DFT results

formula & system & method & remark & energy relative to the polar o-phase (Pca2_1) film [meV per formula unit] \\
\hline
Ca-substituted m-phase Hf0.5Zr0.5O2 (P21/c) with a Ca cation fraction of 3.12% and a compensating O-vacancy fraction of 1.56% & clamped to the polar phase's (001) plane at -3% biaxial strain, in its own lowest orientation, one quasi-random Zr16Hf15CaO63 cell & r²SCAN & not checked against measurements & -36.2 \\
Sc-doped tetragonal (P42/nmc) Hf0.5Zr0.5O2 with Sc on 6.25% of cation sites and compensating vacancies on 1.56% of O sites & clamped to the polar phase's (001) plane at -1% biaxial strain, in its own lowest orientation, one quasi-random Hf15Zr15Sc2O63 cell & GGA-PBEsol & the same calculation in r2SCAN+rVV10 missed its lab check & 32.0 \\
HfO2 in the antipolar orthorhombic phase, space group Pbca (No. 61) & clamped to the polar phase's (101) plane at 0% biaxial strain, in its own lowest orientation & DFT-LDA & not checked against measurements & -17.5 \\
Hf0.5Zr0.5O2 with the monoclinic P21/c structure and 6.25% cationic substitution by Ti & clamped to the polar phase's (001) plane at +1% biaxial strain, in its own lowest orientation, one quasi-random Hf15Zr15Ti2O64 cell & r2SCAN+rVV10 & not checked against measurements & -37.4 \\
Y-doped tetragonal (P42/nmc) Hf0.5Zr0.5O2 with Y on 6.25% of cation sites and compensating vacancies on 1.56% of O sites & clamped to the polar phase's (001) plane at +1% biaxial strain, in its own lowest orientation, one quasi-random Hf15Zr15Y2O63 cell & r²SCAN & the same calculation in r2SCAN+rVV10 missed its lab check; the tetragonal cell is distorted, and is tetragonal only on average & 30.3 \\
ZrO2 with the monoclinic P21/c structure and 6.25% cationic substitution by Ce & clamped to the polar phase's (001) plane at +1% biaxial strain, in its own lowest orientation, one quasi-random Zr30Ce2O64 cell & r2SCAN+rVV10 & not checked against measurements & -20.6 \\
antipolar orthorhombic (Pbca) HfO2 with Ti on 6.25% of the cation sites & clamped to the polar phase's (111) plane at -3% biaxial strain, in its own lowest orientation, one quasi-random Hf30Ti2O64 cell & r²SCAN & not checked against measurements & -28.0 \\
antipolar orthorhombic (Pbca) Hf0.5Zr0.5O2 with Ce on 6.25% of the cation sites & clamped to the polar phase's (001) plane at +1% biaxial strain, in its own lowest orientation, one quasi-random Hf15Zr15Ce2O64 cell & r²SCAN & not checked against measurements & -9.2 \\
monoclinic (P21/c) Hf0.5Zr0.5O2 & clamped to the polar phase's (001) plane at +3% biaxial strain, in its own lowest orientation, one quasi-random Hf16Zr16O64 cell & DFT-LDA & not checked against measurements & -113.6 \\
polar o-HfO2 with 6.25% of the cations replaced by Al and 1.56% of the O sites left vacant as compensation & clamped to the polar phase's (001) plane at +2% biaxial strain, in its own lowest orientation, one quasi-random Hf30Al2O63 cell & DFT-LDA & not checked against measurements & -12.6 \\
Mg-substituted m-phase ZrO2 (P21/c) with a Mg cation fraction of 3.12% and a compensating O-vacancy fraction of 1.56% & clamped to the polar phase's (111) plane at -1% biaxial strain, in its own lowest orientation, one quasi-random Zr31MgO63 cell & r²SCAN & not checked against measurements; the monoclinic phase is strongly distorted & 11.1 \\
polar o-ZrO2 with 3.12% of the cations replaced by Sr and 1.56% of the O sites left vacant as compensation & clamped to the polar phase's (001) plane at -2% biaxial strain, in its own lowest orientation, one quasi-random Zr31SrO63 cell & HSE06 on r2SCAN+rVV10 geometries & not checked against measurements & -21.0 \\
ZrO2 + 6.25 at.% Al (cation basis), orthorhombic Pbca, antipolar, with 1.56% of O sites empty to balance the dopant charge & clamped to the polar phase's (001) plane at +2% biaxial strain, in its own lowest orientation, one quasi-random Zr30Al2O63 cell & HSE06 on r2SCAN+rVV10 geometries & not checked against measurements; the polar phase is strongly distorted & 19.7 \\
monoclinic (P21/c) ZrO2 with Sc on 6.25% of the cation sites and compensating vacancies on 1.56% of the O sites & clamped to the polar phase's (111) plane at 0% biaxial strain, in its own lowest orientation, one quasi-random Zr30Sc2O63 cell & r2SCAN+rVV10 & not checked against measurements; the monoclinic phase is strongly distorted & 41.4 \\
HfO2 in the orthorhombic Pbcn structure with 6.25% Ce substitution on the cation sublattice & clamped to the polar phase's (111) plane at +2% biaxial strain, in its own lowest orientation, one quasi-random Hf30Ce2O64 cell & r²SCAN & not checked against measurements & 16.8 \\
ZrO2 in the antipolar Pbca structure with a cation-site Ti doping level of 6.25% & clamped to the polar phase's (111) plane at -2% biaxial strain, in its own lowest orientation, one quasi-random Zr30Ti2O64 cell & DFT-LDA & not checked against measurements & -19.9 \\
HfO2 with the monoclinic P21/c structure and 6.25% cationic substitution by Si & clamped to the polar phase's (111) plane at +1% biaxial strain, in its own lowest orientation, one quasi-random Hf30Si2O64 cell & HSE06 on r2SCAN+rVV10 geometries & not checked against measurements; the monoclinic phase is strongly distorted & -16.0 \\
charge-compensated Ba-doped HfO2, space group Pbcn (No. 60), 3.12% cation-site doping, 1.56% of O sites vacant & clamped to the polar phase's (001) plane at -3% biaxial strain, in its own lowest orientation, one quasi-random Hf31BaO63 cell & r2SCAN+rVV10 & not checked against measurements & 9.4 \\
polar orthorhombic (Pca21) HfO2 with Sr on 3.12% of the cation sites and compensating vacancies on 1.56% of the O sites & clamped to the polar phase's (111) plane at -3% biaxial strain, in its own lowest orientation, one quasi-random Hf31SrO63 cell & HSE06 on r2SCAN+rVV10 geometries & not checked against measurements & -0.6 \\
HfO2 + 3.12 at.% Ca (cation basis), orthorhombic Pbca, antipolar, with 1.56% of O sites empty to balance the dopant charge & clamped to the polar phase's (111) plane at 0% biaxial strain, in its own lowest orientation, one quasi-random Hf31CaO63 cell & r²SCAN & not checked against measurements & -13.6 \\
polar orthorhombic ZrO2 (space group Pca2₁) & clamped to the polar phase's (111) plane at +2% biaxial strain, in its own lowest orientation & DFT-LDA & not checked against measurements & 0.0 \\
ZrO2 + 6.25 at.% Y (cation basis), orthorhombic Pbca, antipolar, with 1.56% of O sites empty to balance the dopant charge & clamped to the polar phase's (111) plane at 0% biaxial strain, in its own lowest orientation, one quasi-random Zr30Y2O63 cell & DFT-LDA & not checked against measurements & -8.3 \\
tetragonal HfO2 in P42/nmc with non-compensating O vacancies at 1.56% of the O sites & clamped to the polar phase's (001) plane at -2% biaxial strain, in its own lowest orientation, Hf32O63 cell & DFT-LDA & the same calculation in r2SCAN+rVV10 missed its lab check & 57.2 \\
polar orthorhombic (Pca21) Hf0.5Zr0.5O2 with Gd on 6.25% of the cation sites and compensating vacancies on 1.56% of the O sites & clamped to the polar phase's (001) plane at +3% biaxial strain, in its own lowest orientation, one quasi-random Hf15Zr15Gd2O63 cell & HSE06 on r2SCAN+rVV10 geometries & not checked against measurements & -23.2 \\
monoclinic (P21/c) ZrO2 with Ge on 6.25% of the cation sites & clamped to the polar phase's (111) plane at -2% biaxial strain, in its own lowest orientation, one quasi-random Zr30Ge2O64 cell & r²SCAN & not checked against measurements; the monoclinic phase is strongly distorted & -36.0 \\
tetragonal (P42/nmc) ZrO2 with Ca on 3.12% of the cation sites and compensating vacancies on 1.56% of the O sites & clamped to the polar phase's (111) plane at -3% biaxial strain, in its own lowest orientation, one quasi-random Zr31CaO63 cell & GGA-PBEsol & the same calculation in r2SCAN+rVV10 missed its lab check; the tetragonal cell is distorted, and is tetragonal only on average & -40.5 \\
Hf0.5Zr0.5O2 + 3.12 at.% Mg (cation basis), orthorhombic Pbca, antipolar, with 1.56% of O sites empty to balance the dopant charge & clamped to the polar phase's (111) plane at -1% biaxial strain, in its own lowest orientation, one quasi-random Zr16Hf15MgO63 cell & r2SCAN+rVV10 & not checked against measurements & -16.5 \\
ZrO2 with the monoclinic P21/c structure and 6.25% cationic substitution by Si & clamped to the polar phase's (001) plane at -3% biaxial strain, in its own lowest orientation, one quasi-random Zr30Si2O64 cell & r2SCAN+rVV10 & not checked against measurements & -26.8 \\
Ba-doped tetragonal (P42/nmc) ZrO2 with Ba on 3.12% of cation sites and compensating vacancies on 1.56% of O sites & clamped to the polar phase's (001) plane at -3% biaxial strain, in its own lowest orientation, one quasi-random Zr31BaO63 cell & GGA-PBEsol & the same calculation in r2SCAN+rVV10 missed its lab check & 3.2 \\
O-deficient monoclinic HfO2 (P21/c) with 3.12% of O sites vacant and uncompensated & clamped to the polar phase's (111) plane at -2% biaxial strain, in its own lowest orientation, Hf32O62 cell & r2SCAN+rVV10 & not checked against measurements; the monoclinic phase is strongly distorted & 15.6 \\
polar Pca2₁ phase of Hf0.5Zr0.5O2 with 6.25 cat.% Ge & clamped to the polar phase's (001) plane at +2% biaxial strain, in its own lowest orientation, one quasi-random Hf15Zr15Ge2O64 cell & DFT-LDA & not checked against measurements & -11.2 \\
Ga-substituted m-phase Hf0.5Zr0.5O2 (P21/c) with a Ga cation fraction of 6.25% and a compensating O-vacancy fraction of 1.56% & clamped to the polar phase's (001) plane at +2% biaxial strain, in its own lowest orientation, one quasi-random Hf15Zr15Ga2O63 cell & r2SCAN+rVV10 & not checked against measurements & -64.0 \\